Calculated properties

1. CHOH_ad → HCO_ad + H_ad on TiSi2(021) (C49 phase, Si termination, axes b > c > a): RPBE//rev-vdW-DF2 (remark: not checked against measurements) reaction energy E_rxn, non-interacting separate adsorbates -0.71 eV
2. splitting of an AlO adsorbate into aluminum and oxygen adatoms on the RuAl(100) face terminated by its aluminum layer: r²SCAN+rVV10//rev-vdW-DF2 (remark: this method puts whole depositions too far uphill) reaction energy E_rxn, non-interacting separate adsorbates 0.97 eV
3. amorphous SiO2 film surface with an areal OH density of 4.1/nm², reaction O-[C4H12NSi]* + Hf(MeCp)2Me(OMe) → O-Hf(MeCp)2(OMe)* + [C4H12NSi]Me (Hf(MeCp)2Me(OMe) = methoxo(methyl)bis(methylcyclopentadienyl)hafnium) at a full inhibitor layer of bis(dimethylamino)dimethylsilane (bound by SiMe2(NMe2)2 + H* → SiC4H12N* + C2H7N; 2.1 per nm²), supercell area of 1.45 nm²: r²SCAN+rVV10 (remark: not checked against measurements; one patch of a glass that a learned potential made; the slab has a lower form) reaction energy from the separated reactants to the adsorbed products -0.21 eV, reaction energy between isolated reactants and isolated products -0.26 eV
4. *MoF3 → *MoF2 + *F on t-MoSi2(112) (tetragonal phase, Si-terminated): rev-vdW-DF2 (remark: this method puts whole depositions too far uphill; the surface itself rearranges) reaction energy E_rxn, non-interacting separate adsorbates -0.35 eV
5. elementary step CH3CH(CH3)OH* + * → CH3C(CH3)OH* + H* on Ni(111): optB88-vdW//rev-vdW-DF2 (remark: not checked against measurements) reaction energy E_rxn, non-interacting separate adsorbates 0.20 eV
6. CH2C(C)O(ads) → CH2CO(ads) + C(ads) on Ru(10-15): optB88-vdW//rev-vdW-DF2 (remark: not checked against measurements) reaction energy E_rxn, non-interacting separate adsorbates 0.64 eV
7. the reaction Ir(CH2CHCH2)3* + O* → Ir(CH2CHCH2)2(CH2CHCH)* + OH* on Ir(211): r²SCAN+rVV10//rev-vdW-DF2 (remark: this method puts whole depositions too far uphill) reaction energy E_rxn, non-interacting separate adsorbates -0.50 eV
8. elementary step CHNH2* + * → CNH2* + H* on W(110): optB88-vdW//rev-vdW-DF2 (remark: not checked against measurements) reaction energy E_rxn, non-interacting separate adsorbates -0.57 eV
9. iodine transfer from adsorbed SiBrI to the Si-terminated HfSi(210) surface (b < c < a setting) to form adsorbed SiBr: rev-vdW-DF2 (remark: not checked against measurements) reaction energy E_rxn, non-interacting separate adsorbates -0.11 eV
10. the reaction Sc(Me-amd)* → Sc(CH3NC(CH3)NCH2)* + H* on Al/Sc-terminated Al3Sc(111), Me-amd: N,N'-dimethylacetamidinate: rev-vdW-DF2 (remark: this method puts whole depositions too far uphill) reaction energy E_rxn, non-interacting separate adsorbates 0.07 eV
11. reaction Ti(N(CH3)2)3(Cp)* + H* → Ti(N(CH3)2)3* + CpH* on Al-terminated Al3Ti(110): optB88-vdW//rev-vdW-DF2 (remark: this method puts whole depositions too far uphill) reaction energy E_rxn, non-interacting separate adsorbates -0.71 eV
12. the reaction Ta(CH3)3Cl2* + AlCl2* → Ta(CH3)3Cl* + AlCl3* on Al-terminated Al3Ta(110): rev-vdW-DF2 (remark: this method puts whole depositions too far uphill; an adsorbed state has a lower form, perhaps behind a barrier) reaction energy E_rxn, non-interacting separate adsorbates -2.29 eV